Computed values

Within r2SCAN+rVV10, Ag4PbMg13In2Te20 [I-4] is found to have a V/N of 34 Å³/atom.
Within r2SCAN, monoclinic lanthanum pentaphosphide [P2_1/m] is found to have a formation energy of -0.7 eV atom⁻¹.
Within r2SCAN, monoclinic Ca4SiTe2 [Cc] is found to have a V/N of 29 Å³/atom.
Within r2SCAN, tetragonal Fe2Co2BAs2 [I4/m] is found to have a V/N of 12 Å³/atom.
triclinic Tl4HfSe4 [P-1] was studied in HSE06, where its calculated smallest direct gap equals 1.91 eV.
Within r2SCAN, the (001) facet of monoclinic Cu2ZnSiTeSe3 [Cm] is found to have a surface energy γ of 0.4 J/m2.
Within r2SCAN, the (100) surface of Os4HgSb12 [Im-3] is found to have a surface energy γ of 0.7 J/m2.
trigonal LaBiGeO6 [P312] was studied in r2SCAN+rVV10, where its formation energy equals -2.1 eV atom⁻¹.